amorphous TiO2 with 4.1 OH per nm², carrying the product of O-H* + Mo(NMe2)4 → O-Mo(NMe2)3* + HNMe2, H2 adsorbed, 1.46 nm² cell; r2SCAN+rVV10 (remark: one patch of a glass that a learned potential made; the precursor's own reaction is doubtful); d_min(H_molecule–N_surface) 2.78 Å; net Bader charge of the adsorbed molecule 0.00 e
amorphous Si3N4 with 4.3 NH2 and 4.3 NH per nm², carrying the product of N-H* + Ru(EtCp)(NC4H4) → N-Ru(EtCp)* + pyrrole, H2 adsorbed, 1.16 nm² cell; r2SCAN+rVV10 (remark: one patch of a glass that a learned potential made; the precursor's own reaction is doubtful; the slab has a lower form); d_min(H_molecule–N_surface) 2.76 Å; net Bader charge of the adsorbed molecule -0.01 e